DFT results

We ran PBEsol on r2SCAN geometries on Ta in solid solution in Ni2Al3 (space group P-3m1) (rich limits from the elemental reference phases or the onset of spontaneous vacancy formation, neglecting secondary compound phases) (remark: the same calculation in r2SCAN missed its lab check; may not be converged with the cell's size; this route is in doubt) and found that its equilibrium activation energy of diffusion by Ni vacancies, from its most stable site (Ni-rich) is 6.36 eV and its equilibrium activation energy of diffusion by Ni vacancies, from its most stable site (Al-rich) is 2.22 eV.
When GaAlAs2 (P-4m2) with C on 6.25% of the Ga sites (6.8×10²⁰ cm⁻³) (ordered alloy, periodic array of neutral dopants, at the undoped r2SCAN lattice, no spin-orbit coupling) is calculated with TASK on r2SCAN geometries (remark: not checked against measurements), the calculated mean energy of the minority-spin impurity band in the gap (above the valence band edge) is 1.54 eV, the calculated bottom of the minority-spin impurity band in the gap (above the valence band edge) is 1.04 eV, the calculated top of the minority-spin impurity band in the gap (above the valence band edge) is 1.68 eV, the filling of the minority-spin impurity band in the gap is 12 %, the share on C of the minority-spin impurity band in the gap is 21 % and the share on C's neighbors of the minority-spin impurity band in the gap is 37 %.
We ran r2SCAN meta-GGA on HfSi2 (space group Cmcm) (C49-type, c < a < b, uniaxial tensile stress along [100], other stress components zero) (remark: past the first instability in r2SCAN) and found that its strain energy (at 12.5% tensile strain) is 133.0 meV/atom, its strain energy (at 15% tensile strain) is 182.0 meV/atom, its strain energy (at 17.5% tensile strain) is 234.4 meV/atom, its strain energy (at 20% tensile strain) is 289.0 meV/atom, its strain energy (at 22.5% tensile strain) is 344.0 meV/atom and its strain energy (at 23.8% tensile strain) is 371.0 meV/atom.
We ran HSE06 on r2SCAN geometries on a Ga atom (bonded to 4 O; 2.57 Å from the defect) at two interstitial H from a split H2 (charge 0; as one H on metal and a hydroxyl; the metals nearest to either H are Zn at 1.7 Å, Zn at 1.7 Å, Zn at 2.3 Å, Ga at 2.4 Å and Ga at 2.6 Å) in amorphous InGaZnO4 of low density (5.53 g/cm³) (remark: such values missed their lab check; a learned potential made the glass) and found that its quadrupole coupling C_Q of ⁷¹Ga is 9.2 MHz.
We ran optB88-vdW//rev-vdW-DF2 on the reaction CH2C(O)CHC(CH)O* + O* → CH2C(O)CHC(C)O* + OH* on the Rh(100) surface (remark: not checked against measurements) and found that its reaction energy (each species adsorbed separately) is -0.04 eV.
We ran HSE06 hybrid DFT on C replacing Al complexed with a vacancy on the Al sublattice in alpha-Al2O3 (space group R-3c) (charge +2, spin 2, about C1 symmetry, nucleus: O with 3 Al at 1.87 to 1.94 Å, 9.35 Å from the atom with the most spin, mean of 2 alike) (remark: the ground state is unsure) and found that its principal ¹⁷O hyperfine value (smallest in size) is 18.0 MHz, its principal ¹⁷O hyperfine value (middle in size) is 18.2 MHz, its principal ¹⁷O hyperfine value (largest in size) is -72.4 MHz and its core-polarization part of the isotropic ¹⁷O hyperfine coupling is 25.3 MHz.
We ran rev-vdW-DF2 on a 3R-like MoSi2N4 homobilayer with the stacking sequence AbBcBbA BcCaCcB (under +4% biaxial strain, stacking listed bottom to top, anions in uppercase) (remark: not checked against measurements) and found that its interlayer spacing between the facing atomic planes is 2.969 Å, its electrostatic potential step (vacuum above minus below) is 211.5 mV, its interlayer shear mode of rigid layers is 20.2 cm-1, its interlayer breathing mode of rigid layers is 33.1 cm-1 and its mean electrostatic potential at the upper layer's atoms minus the lower's is 207.3 mV.
We ran ωB97M-V//ωB97X-D3(BJ) on the gas-phase reaction HfH(CH3O)3 + H2 → HfH2(CH3O)2 + CH3OH (remark: this method missed its lab check on activation energies; the saddle lies below the separated products) and found that its activation enthalpy at 298 K (from separated reactants, singlet path) is 133.6 kJ/mol.
We ran HSE06 hybrid DFT on Cr on B's site in cubic BAs (space group F-43m) (in its lowest form at each charge) (remark: not checked against measurements) and found that its change in formation energy at a hydrostatic volume change of -1.5% (charge -1, Fermi level at the valence band top) is 234 meV, its change in formation energy at a hydrostatic volume change of +1.5% (charge -1, Fermi level at the valence band top) is -230 meV, its change in formation energy at -2% biaxial strain in the (001) plane in the most favourable orientation (charge -1, Fermi level at the valence band top) is 307 meV, its change in formation energy at +2% biaxial strain in the (001) plane in the most favourable orientation (charge -1, Fermi level at the valence band top) is -807 meV, its change in formation energy at -1% strain under uniaxial stress along [110] in the most favourable orientation (charge -1, Fermi level at the valence band top) is -5 meV and its change in formation energy at +1% strain under uniaxial stress along [110] in the most favourable orientation (charge -1, Fermi level at the valence band top) is -205 meV.
When one impact of a neutral 35 eV Ar atom on MgO(100) surface without adsorbates (incident along the normal, aimed at a point 0.1 Å from the highest Mg atom, on a line that passes 0.10 Å from Mg at the top and 0.09 Å from O 2.1 Å below the top, slab at 0 K, at the moment of the greatest force on the projectile) is calculated with PBEsol on r2SCAN geometries (remark: not checked against measurements; one trajectory, not a mean), the potential energy (relative to the slab at rest and the projectile far away) is 14.98 eV.
We ran BEEF-vdW on rev-vdW-DF2 geometries on an ordered monolayer of the carboxylic acid C11H5F17O2 (R-COOH → RCOO* + ½ H2, R = 1H,1H,2H,2H-perfluorodecyl) on bare CoSi2(111), ending in a Si-Co-Si trilayer (molecules packed at 2.34 per nm², 2 to a cell) (remark: not checked against measurements) and found that its reaction energy per molecule (from the uncoated surface and the gas, negative if favourable) is -1.54 eV and its work function of the uncoated surface is 5.37 eV.
When the reaction Mg* + 2 Cl* + CNCH3(g) → Mg vacancy + MgCl2(CNCH3)(g) at a top Mg atom (originally bonded to 5 Cl) on MgCl2 (10-14) surface (1.56 nm^2 surface supercell) is calculated with RPBE//r2SCAN+rVV10 (remark: not checked against measurements), the overall reaction energy per atom removed is 1.09 eV.
When Al replacing Zr complexed with Hf replacing Zr in monoclinic ZrO2 (charge 0, spin 1/2, about C1 symmetry, nucleus: O with 3 Zr at 2.05 to 2.20 Å, 2.76 Å from the atom with the most spin) is calculated with HSE06 hybrid DFT (remark: a lower, rearranged state exists), the isotropic ¹⁷O hyperfine coupling a is -8.38 MHz, the axial ¹⁷O hyperfine coupling b (A∥ = a + 2b) is -6.70 MHz, the net spin on the atom (in its Voronoi cell) is 0.037 electrons, the net s spin on the atom (in its PAW sphere) is 0.001 electrons and the net p spin on the atom (in its PAW sphere) is 0.034 electrons.
When Na replacing Zn complexed with S replacing O in wurtzite ZnO (q = 0, S = 1/2, approximately C_3v symmetry) is calculated with HSE06 hybrid DFT (remark: this charge is never the stable one), the net spin on all the Na atoms is 0.03 electrons, the net spin on all the O atoms is 0.29 electrons, the net spin on all the S atoms is 0.65 electrons and the net spin on all the Zn atoms is 0.03 electrons.
When an O atom (bonded to 1 In and 2 Ga; 2.99 Å from the defect) at an O vacancy holding one H (charge -1; as H on metal; the missing O was bonded to 1 In and 2 Ga; nearest metals Ga at 1.5 Å, In at 1.6 Å, Ga at 2.3 Å, Ga at 3.3 Å and In at 3.4 Å) in amorphous In-Ga-O with In:Ga = 1:2 is calculated with r2SCAN meta-GGA (remark: not checked against measurements; a learned potential made the glass; metals trap two of the electrons, and in HSE06 such forms are almost never as stable as charge +1; without the cell's charged background, about 0.2 eV higher per unit of positive charge; with the core hole its sign may differ), the initial-state O 1s binding-energy shift (relative to its element's mean in the defect-free film) is -0.13 eV and the initial-state O 1s binding-energy shift (relative to the same atom without the defect) is 0.00 eV.
When Tc on Ti's site in tetragonal SrTiO3 (space group I4/mcm) (net spin 2 μB at charge +1 and 3 μB at charge 0) is calculated with DD-r2SCAN (remark: the carrier changes its orbital on the way; depends on the cell's size; may include a distortion of the host itself; such barriers missed their lab check, and real ones can be far lower), the classical capture barrier from the configuration-coordinate curves (electron capture at charge +1) is 0.30 eV, the Marcus capture barrier (electron capture at charge +1) is 0.30 eV and the Marcus capture barrier (hole capture at charge 0) is 0.15 eV.
When Pt(CH3)2(CO)2 adsorbed on silicon-terminated PtSi(011) (lattice axes b < a < c) with a precoverage of 17.7 Pt per nm² (cell cross-section 1.58 nm^2) is calculated with rev-vdW-DF2 (remark: an adsorbed state may be short-lived; it may split as it lands), the net Bader charge on the adsorbate is 0.03 e, the work function change on adsorption is -0.14 eV and the highest harmonic wavenumber of the adsorbate is 3089 cm-1.
When an O atom (bonded to 1 Ga and 2 Zn; 3.64 Å from the defect) at interstitial H (charge -1; as a hydroxyl; nearest metals Ga at 2.4 Å, Ga at 2.4 Å, Ga at 2.7 Å, Zn at 2.8 Å and Ga at 3.1 Å) in amorphous Ga-Zn-O with Ga:Zn = 2:1 is calculated with LAK on r2SCAN geometries (remark: such values missed their lab check; a learned potential made the glass; metals trap two of the electrons; includes a lasting rearrangement of the glass; the sign means little, as η is near 1), the quadrupole coupling C_Q of ¹⁷O is -4.16 MHz.
We ran r2SCAN meta-GGA on GaSb (space group F-43m) ((110)[001] shear loading, all other σij = 0) and found that its distance between the Ga-Sb neighbours that the load stretches most (at 0% shear strain) is 2.657 Å, its distance between the Ga-Sb neighbours that the load stretches most (at 1.4% shear strain) is 2.665 Å, its distance between the Ga-Sb neighbours that the load stretches most (at 3.5% shear strain) is 2.678 Å, its distance between the Ga-Sb neighbours that the load stretches most (at 7% shear strain) is 2.702 Å, its distance between the Ga-Sb neighbours that the load stretches most (at 10.5% shear strain) is 2.729 Å and its distance between the Ga-Sb neighbours that the load stretches most (at 14% shear strain) is 2.756 Å.
When wet etching of the B-O bond of [BF3-OSiH3]⁻ by water (cluster model of borosilicate glass) (3 additional explicit water molecules, pure water, direct pathway without an adduct) is calculated with ωB97M-V/SMD//B3LYP-D4 (remark: this method missed its lab check), the gas-phase electronic part of the Gibbs energy barrier at 25 °C is 112.6 kJ/mol, the continuum solvation part of the Gibbs energy barrier at 25 °C is 13.9 kJ/mol, the zero-point part of the Gibbs energy barrier at 25 °C is -4.1 kJ/mol, the thermal enthalpy part of the Gibbs energy barrier at 25 °C is 5.4 kJ/mol and the entropic (-TΔS) part of the Gibbs energy barrier at 25 °C is 30.2 kJ/mol.
We ran transition-state theory on HSE06//r2SCAN+rVV10 with r2SCAN+rVV10's prefactor on a single Al adatom on bare rutile TiO2(110) (remark: the same calculation in r2SCAN+rVV10 missed its lab check on barriers; the adatom is metastable, as it's lower once it enters or rearranges the surface; the program warned about an electronic state; may depend on the cell and k-mesh; depends on the slab's thickness) and found that its rate per path of hopping in the second easiest direction (25 °C) is 7.9e-12 s⁻¹, its rate per path of hopping in the second easiest direction (100 °C) is 7.2e-07 s⁻¹, its rate per path of hopping in the second easiest direction (250 °C) is 0.33 s⁻¹ and its rate per path of hopping in the second easiest direction (400 °C) is 470 s⁻¹.
When the H-N pair (interstitial H and interstitial N) in Nb (space group Im-3m) (108-site supercell, 3.74 Å apart, sharing 1 host neighbour, H beside 4 Nb, N beside 6 Nb) is calculated with RPBE on rescaled r2SCAN geometries (remark: not checked against measurements; the interaction reaches far, so further shells and periodic images may matter), the binding energy (positive if they attract) is 0.038 eV.
When InGaZnO4 in the R3m structure with 11.1% Sb occupancy of the Ga positions (dopant density 1.4×10²¹ cm⁻³) (periodically doped crystal, Ga and Zn segregated by layer, neutral dopants in a Cs configuration, cell held at the pristine r2SCAN size and shape, no spin-orbit interaction) is calculated with r2SCAN meta-GGA (remark: not checked against measurements; another form is close in energy, and other methods may prefer it), the calculated mean energy of the Sb s level in the gap (above the valence band edge) is 1.65 eV, the calculated bottom of the Sb s level in the gap (above the valence band edge) is 1.46 eV, the calculated top of the Sb s level in the gap (above the valence band edge) is 1.75 eV, the filling of the Sb s level in the gap is 100 % and the share on Sb of the Sb s level in the gap is 30 %.
When a free-standing (101) film of 3 cation layers cut from rutile (P42/mnm) SnO2 (bare) is calculated with one-shot HSE06 on r2SCAN+rVV10 orbitals and geometries (remark: this method missed its lab check; the k-mesh can miss a band edge), the ionisation energy (from the bulk band edge, mean of both faces) is 8.79 eV.
We ran optB88-vdW//rev-vdW-DF2 on Cl transfer to the surface (Si2Cl6* → SiCl2SiCl3* + Cl*) on the Si-terminated NbSi2(10-12) slab with a preadsorbed I layer of 5.2 atoms nm⁻² (cell cross-section 1.53 nm^2) (remark: the same calculation in rev-vdW-DF2 missed its lab check on clean surfaces' barriers; DFT didn't follow the whole path; it binds differently on the clean surface) and found that its energy of the transition state less that on the clean surface, both relative to the gas is 0.76 eV.
When Pd replacing Hf in m-HfO2 (charge +2, spin 1, about C1 symmetry, nucleus: O with 3 Hf at 2.03 to 2.19 Å, 2.7 Å from the atom with the most spin) is calculated with PBEsol on HSE06 geometries, the isotropic ¹⁷O hyperfine coupling a is -3.96 MHz, the axial ¹⁷O hyperfine coupling b (A∥ = a + 2b) is -7.49 MHz, the quadrupole coupling eQVzz/h of ¹⁷O is -1.65 MHz and the net spin on the atom (in its Voronoi cell) is 0.102 electrons.
When Cl replacing S complexed with interstitial H in sphalerite (ZnS) (charge 0, C2v symmetry, local vibrational mode: the highest of 4, an asymmetric Zn-H-Zn stretch) is calculated with RPBE at r2SCAN's lattice (remark: rough, as the stretch pulls hard on its neighbours), the harmonic wavenumber (64-site cell, one k-point) is 1618 cm-1.
We ran one-shot HSE06 on r2SCAN+rVV10 orbitals and geometries on a free-standing (110) film of 10 cation layers cut from rock salt (Fm-3m) GaN (2×2 cell, with 5 H2O taken up on each face per 50 Å² cell) (remark: the same calculation in r2SCAN+rVV10 missed its lab check) and found that its surface energy (mean of both faces, relative to the crystal and free H2O at 0 K) is -2.23 J/m2.
When Si-H bond cleavage in SiH(SiH3)2-H (Si cluster model) by aqueous HF (4 additional explicit H₂O, etchant at 1 mol L⁻¹, associative reaction path) is calculated with ωB97M-V/SMD//B3LYP-D4 (remark: this method missed its lab check; the change with temperature is unreliable), the Gibbs energy barrier at 80 °C (largest rise from the reactants or any minimum reached first) is 97.1 kJ/mol and the log10 of the Eyring rate per bond in s⁻¹ (80 °C, 1 mol/L of etchant) is -1.5.
When AlAs (space group F-43m) (under [110] uniaxial compressive stress) is calculated with r2SCAN meta-GGA (remark: past the first instability in r2SCAN), the shortest Al-As distance (among the unstrained crystal's neighbours, at the highest stress) is 2.38 Å and the longest Al-As distance (among the unstrained crystal's neighbours, at the highest stress) is 2.42 Å.
When the reaction Ru(CH2CHCHCH2)(PhEt)* → Ru(cyclo[C(CH2CH2)CHCHCHCHCH])(CH2CHCHCH2)* + H* on Ru(10-15) precovered with 5.9 O per nm² (1.69 nm² cell, PhEt: ethylbenzene) is calculated with rev-vdW-DF2 (remark: the layer rearranges into a higher form than its reference, and a lower one may exist; the search may have missed a lower arrangement of the layer), the C-H distance in the transition state (breaking bond) is 1.57 Å, the magnitude of the transition state's imaginary frequency (rigid slab) is 905 cm-1, the net Bader charge on the adsorbate in the transition state is -0.12 e and the zero-point correction to the forward barrier is -0.08 eV.
We ran r2SCAN meta-GGA on an O atom (bonded to 2 Ga and 1 Zn at 1.84 to 2.03 Å) in amorphous Ga-Zn-O with Ga:Zn = 1:1 (pristine, quenched model 5) (remark: such values missed their lab check; a learned potential made the glass) and found that its quadrupole coupling C_Q of ¹⁷O is 4.33 MHz and its field-gradient asymmetry η is 0.01.